First-principles data

OFR2 gives rhombohedral V2GaC [R-3m] a theoretical band gap of 0.00 eV.
HSE06 gives orthorhombic AlInSbBi [Pmm2] (biaxial ε∥ = -2.4%, (010) plane) a theoretical band gap of 0.25 eV.